First-principles data

- Bi2AuLa (P4/nmm), r2SCAN structure: r2SCAN + spin-orbit coupling + Boltzmann transport with a constant mean free path (remark: not checked against measurements; without dispersion, so weakly bound layers or chains may lie too far apart) transverse orbital magnetoresistance Δρ/ρ (averaged over three axes, with field times mean free path at 100 T nm) 3.1 %, transverse orbital magnetoresistance Δρ/ρ (averaged over three axes, with field times mean free path at 1000 T nm) 76 %, longitudinal orbital magnetoresistance Δρ/ρ (averaged over three axes, with field times mean free path at 100 T nm) 1.3 %, longitudinal orbital magnetoresistance Δρ/ρ (averaged over three axes, with field times mean free path at 1000 T nm) 24 %
- gaseous GeH3(tBu)⁺, doublet, cation of: (tert-butyl)germane: ωB97X-D3(BJ) Hirshfeld charge on the Ge atom 0.49 e, Hirshfeld charge on each lone H on the central Ge 0.00 e, Hirshfeld charge on the tert-butyl ligand 0.53 e, Hirshfeld spin population on the Ge atom 0.26, Hirshfeld spin population on each lone H on the central Ge 0.02, Hirshfeld spin population on the tert-butyl ligand 0.68
- Be–Mo pair (neutral atoms, isolated), lowest electronic state found, spin-unrestricted: scalar-relativistic LDA (remark: unlike r2SCAN's) net number of unpaired spins (1.6 Å apart) 2
- MgCu2-type LaAl2, r2SCAN structure: LAK + Boltzmann transport with a constant relaxation time (remark: the same calculation in r2SCAN missed its lab check on Hall coefficients for a constant mean free path) ordinary weak-field Hall coefficient at 295 K (negative if electron-like) 4.18 ×10⁻¹⁰ m³/C
- AlN, arsenic on the nitrogen site (As_N), in its lowest form at each charge: DD-r2SCAN (remark: not checked against measurements) relaxation volume (charge +1, Fermi level at the valence band top) 16.3 Å³, relaxation volume (charge +1, Fermi level at the conduction band bottom) 23.3 Å³, slope of the formation energy with tensile biaxial strain in the (001) plane (charge +1, Fermi level at the valence band top) -343 meV/%, slope of the formation energy with tensile strain under uniaxial stress along [100] (charge +1, Fermi level at the valence band top) -122 meV/%
- interstitial H in non-crystalline In-Zn oxide of metal ratio In:Zn = 2:1, 168-atom sample no. 8: r2SCAN + transition-state theory (remark: a learned potential made the glass; the activation energy is too high, to judge by measurements; corrected for the glass's own relaxation) activation energy of the defect's diffusivity (charge +1, 100 to 400 °C) 1.24 eV, log10 of the diffusivity's Arrhenius prefactor in cm²/s (charge +1, 100 to 400 °C) -1.0
- WN (Pm-3m), interstitial Ni: RPBE on r2SCAN geometries (remark: not checked against measurements) solution energy (against bulk Ni) 1.80 eV
- vacancy-compensated Mg-doped ZrO2 (monoclinic, P21/c) with 3.12% Mg on cation sites and 1.56% vacancies on O sites, clamped to the polar phase's (001) plane at +2% biaxial strain, in its own lowest orientation, one quasi-random Zr31MgO63 cell: r2SCAN+rVV10 mean Born effective charge of Mg 2.27 e, mean Born effective charge of Zr 5.26 e, mean Born effective charge of O -2.62 e
- β-Ga2O3 film (C2/m phase, (001) orientation, free-standing, 6 cation layers), indexed on a 12.2 × 3.0 × 5.8 Å cell, 2×1 cell, with 5 H2O taken up on each face per 37 Å² cell: one-shot HSE06 on r2SCAN+rVV10 orbitals and geometries (remark: the same calculation in r2SCAN+rVV10 missed its lab check) surface energy (mean of both faces, relative to the crystal and free H2O at 0 K) -0.88 J/m², energy change from the bare film (per H2O taken up, negative if favorable) -1.080 eV
- methylated a-SiO2 (SiOCH model) with 2.8 Si-CH3 and 1.4 OH per nm², reaction Ru(dmbd)(CO)3 → Ru(dmbd)(CO)2* + CO (Ru(dmbd)(CO)3 = tricarbonyl(2,3-dimethylbutadiene)ruthenium), 1.45 nm² cell, gas at 10 Pa: transition-state theory on HSE06-D3(BJ)//r2SCAN+rVV10 (remark: not checked against measurements; one patch of a glass that a learned potential made; the slab may have a lower form) Arrhenius activation energy of desorption of the gaseous product (250 °C) 0.29 eV, log10 of the rate constant of desorption of the gaseous product in s⁻¹ (250 °C) 12.7
- CN adsorbed on Ru(10-15), 1.35 nm² cell: RPBE//rev-vdW-DF2 (remark: the surface itself rearranges; a forced packing, past saturation) mean formation energy per adsorbate (17.7 per nm², against CH4(g), NH3(g) and H2(g)) 3.65 eV
- BPSG dielectric containing three boron and two phosphorus atoms per 14 silicon atoms (represented by Si28B6P4O75), reaction Si-O + H2 → Si-H + H-O of one molecule with one Si-O bond, at one 1.6 Å bond picked for a low transition state, with the attacked Si bonded to 4 O, and the leaving O to 2 Si at an angle of 149° to the bond, at the transition state: r2SCAN+rVV10 (remark: the glass is a bond-switching model; other bonds change too; a higher saddle may lie on the way) Bader charge of the attacked Si 3.18 e, Bader charge of the leaving O -1.62 e, Bader charge of the molecule's attacking H -0.67 e, Bader charge of the transferred H 0.70 e
- HfO2 in the polar orthorhombic Pca2_1 structure doped with Sn at 6.25% of cation sites and containing uncompensated O vacancies at 1.56% of O sites, stress-free, one quasi-random Hf30Sn2O63 cell, uniform polarization reversal through the tetragonal structure: HSE06 on r2SCAN+rVV10 geometries (remark: the tetragonal structure is distorted) calculated band gap (at the transition state) 4.22 eV
- LiAl (Fd-3m), Li on Al's site: r2SCAN relaxation volume (108-site supercell) -2.0 Å³, Bader charge of the antisite Li atom 0.81 e
- fcc Ir(110) with a flat, clean surface, primitive surface cell: LAK + Boltzmann transport (remark: the same calculation in r2SCAN missed its lab check) diffuseness 1 - p of electron scattering (share of drift momentum lost, 0 if specular) 0.482, added resistivity times thickness per surface of a thick film (averaged over current directions) 3.42 μΩ cm nm, added resistivity times thickness per surface of a thick film (current along [1-10]) 2.38 μΩ cm nm, added resistivity times thickness per surface of a thick film (current along [001]) 4.45 μΩ cm nm, diffuseness 1 - p of electron scattering (share of drift momentum lost, 0 if specular) (before relaxation) 0.470, added resistivity times thickness per surface of a thick film (if it were fully diffuse) 7.09 μΩ cm nm
- vacuum-separated Hf0.5Zr0.5O2 (-111) slab containing 5 cation layers and constructed from the monoclinic structure (space group P21/c), Hf and Zr in alternate planes, with 2 × (O replaced by NH) on each face per 44 Å² cell: r2SCAN+rVV10 (remark: not checked against measurements) surface stress along the cell's 6.73 Å edge (positive if tensile) 2.98 N/m, surface stress perpendicular to the cell's 6.73 Å edge (positive if tensile) 2.65 N/m, magnitude of the shear surface stress along the cell's 6.73 Å edge 0.03 N/m
- aqueous species Zn(CH2N5)(H2O)5⁺, octahedral, singlet, ligand bound by 1 ring N; ligand, in any protonation state: 5-aminotetrazolate: B3LYP-D4/C-PCM with 12 explicit outer waters mean bond length from Zn to the ligand's ring N 2.093 Å, mean bond length from Zn to water 2.173 Å, number of hydrogen bonds donated to the outer waters 8, number of hydrogen bonds accepted from the outer waters 6
- Ta (Im-3m), silver diffusion via vacancies, on Ta's site, paired with a vacancy of Ta: r2SCAN Bader charge of Ag (at the transition state) -0.79 e, magnetic moment of Ag (at the transition state) 0.0 μB, relaxation volume (at the transition state) -7.4 Å³, shortest Ag-Ta distance (at the transition state) 2.82 Å
- polar orthorhombic (space group No. 29) ZrO2 co-substituted with Al (12.5% of cation sites) and Ti (6.25% of cation sites) plus compensating O-site vacancies (3.12% of O sites), stress-free, one quasi-random Zr26Al4Ti2O62 cell, single domain, axis 1 the long one and 3 along the polarization as counted from fluorite: r2SCAN (remark: not checked against measurements) piezoelectric constant d33,f of a clamped film (along c) -6.06 pm/V
- GaN, silicon on the nitrogen site (Si_N), net spin 1 μB at charge +4 and 0 μB at charge +3, in a metastable form at charge +4: HSE06 (remark: it has rearranged away from the named sites; one charge is never the lowest (negative U); the same atoms are lower as another defect; an unsure charge correction) transition level above valence band (+4/+3) 0.65 eV, transition level below conduction band (+4/+3) 2.56 eV
- O-loss channel forming TeOBr⁻ in DEA to gaseous TeO2Br: ωB97M-V//ωB97X-D3(BJ) (remark: not checked against measurements; a ground state's spin is unsure) thermochemical threshold energy at 0 K 0.00 eV
- Si, substitutional indium impurity (In_Si), net spin 1 μB at charge 0 and 0 μB at charge -1: HISS (remark: such barriers missed their lab check, and real ones can be far lower) classical capture barrier from the configuration-coordinate curves (electron capture at charge 0) 1.33 eV
- the reaction Rh(Me-amd)(CO)2* + H* → Rh(CO)2* + HMe-amd* on Si-terminated MnP-type RhSi(011) (axes b < a < c), HMe-amd: N,N'-dimethylacetamidine, Me-amd: N,N'-dimethylacetamidinate: optB88-vdW//rev-vdW-DF2 (remark: this method puts whole depositions too far uphill) reaction energy (each species adsorbed separately) -0.51 eV
- underdense amorphous InGaZnO4 of density 5.53 g/cm³, In atom (neighbours O at 2.09, 2.09, 2.12, 2.13 and 2.30 Å; nearest metal Zn at 3.06 Å; 4.6 Å from the defect) at an O vacancy (charge +1; the missing O was bonded to 2 In, 1 Ga and 1 Zn; nearest metals Zn at 1.7 Å, Ga at 1.9 Å, In at 2.3 Å, In at 2.7 Å and Zn at 3.8 Å): LAK on r2SCAN geometries (remark: a learned potential made the glass; this form is never the stable one in HSE06) net s spin on the atom (in its PAW sphere) 0.002 electrons, net p spin on the atom (in its PAW sphere) 0.000 electrons, net d spin on the atom (in its PAW sphere) 0.000 electrons
- tetragonal (P42/nmc) Hf0.5Zr0.5O2 doped with Sn on 6.25% of the cation sites, plus uncompensated vacancies on 1.56% of the O sites, stress-free, one quasi-random Hf15Zr15Sn2O63 cell: HSE06 (remark: the same calculation in r2SCAN+rVV10 missed its lab check; the tetragonal cell is distorted, and is tetragonal only on average) mean static permittivity (at fixed strain) 51.9, lowest principal static permittivity (at fixed strain) 18.9, middle principal static permittivity (at fixed strain) 50.3, highest principal static permittivity (at fixed strain) 86.3
- the reaction W(C6H6)2* → W(cyclo[CCHCHCHCHCH])(C6H6)* + H* on Si-terminated tetragonal WSi2(112): RPBE//rev-vdW-DF2 (remark: the barrier may be too low, as DFT didn't follow the whole path; the barrier may be far too high, as the path may not begin at the reactant's lowest pose; no saddle, as the path falls straight to the products) energy of the proposed path's top above the adsorbed reactant 0.28 eV, energy of the proposed path's top relative to the gas-phase reactant 0.34 eV
- loss of SiI from cyclo[CH(SiI)CHCHCHCH](a) to give Cp(a) + SiI(a) on tetragonal-phase MoSi2 (Si-terminated (112) surface): harmonic transition-state theory on RPBE//rev-vdW-DF2 log10 of the forward rate constant in s⁻¹ (200 °C) 3.8, log10 of the forward rate constant in s⁻¹ (300 °C) 5.4, log10 of the forward rate constant in s⁻¹ (400 °C) 6.6
- gaseous GeH(SMe2), name: (dimethyl sulfide)hydridogermanium: ωB97M-V//ωB97X-D3(BJ) (remark: not checked against measurements) adiabatic electron affinity (the anion is in loosely held pieces) 0.48 eV
- the third transition state in the aqueous cleavage of the Ge-Si bond of Ge(OH)2F-SiH3 (a cluster model of SiGe) by water, 3 further explicit waters, in pure water, associative path; at this point: 2 H transfers: ωB97M-V/SMD//B3LYP-D4 intrinsic atomic orbital charge on the central Ge 1.86 e, intrinsic atomic orbital charge on the leaving Si -0.25 e
- aqueous conversion of [Ba(HO2)(H2O)8]⁺ (capped square antiprismatic, singlet, ligand bound by 1 O, protonated at O) to [Ba(HO2)(H2O)6]⁺ (square antiprismatic, singlet, ligand bound by 1 O and 1 OH, protonated at coordinated O), balanced by liquid water; ligand, in any protonation state: peroxide: PBE0-D3(BJ)/SMD//B3LYP-D4 with no outer waters (remark: not checked against measurements) standard Gibbs energy change at 25 °C -18.5 kJ/mol
- the reactant complex of the gas-phase ligand exchange Ir(MeCp)(chd) + Al(CH3)3 → Ir(CH3)(chd) + Al(MeCp)(CH3)2, singlet; chd: 1,3-cyclohexadiene: ωB97X-D3(BJ) Al-C distance (bond that the reaction forms) 2.97 Å, Al-C Mayer bond order (bond that the reaction forms) 0.11
- BHBr2/Mo(111) adsorption system: rev-vdW-DF2 zero-point energy change on adsorption -0.02 eV, net Bader charge on the adsorbate -0.90 e, work function change on adsorption (one adsorbate per 1.2 nm²) 0.13 eV, highest harmonic wavenumber of the adsorbate 2050 cm-1